PbS3 (space group #11), (10-1) surface
functional: r²SCAN+rVV10
surface energy: 0.30 J/m2

K2V3O8 (space group #100)
functional: r²SCAN
shear modulus: 20 GPa
Young's modulus: 51 GPa